{"formula": "Mg,Nb co-doped antipolar orthorhombic Pbca ZrO2 with 6.25% Mg and 12.5% Nb on the cation sites", "case": "fully relaxed, single Zr26Nb4Mg2O64 SQS", "xc": "HSE06 on r2SCAN+rVV10 geometries", "remark": "not checked against measurements", "energy referenced to the polar Pca21 structure [meV per formula unit]": 0.3}
{"formula": "selenium-substituted monoclinic Hf0.5Zr0.5O2, space group P21/c, with Se on 6.25% of anion sites", "case": "fully relaxed, single Hf16Zr16O60Se4 SQS", "xc": "DFT (PBEsol)", "remark": "not checked against measurements", "energy referenced to the polar Pca21 structure [meV per formula unit]": -86.1}